Computed values

## fluorinated α-Al2O3(0001), with 15.3 bridging F per nm², after adsorbing 5.8 HF per nm², 1.37 nm² cell
rev-vdW-DF2//r2SCAN+rVV10 results
remark: a rebuilt layer, which a real surface needn't reach
vacuum level offset between the modified and unmodified surfaces (modified minus unmodified), referenced to the bulk-like region of the slab: -0.89 eV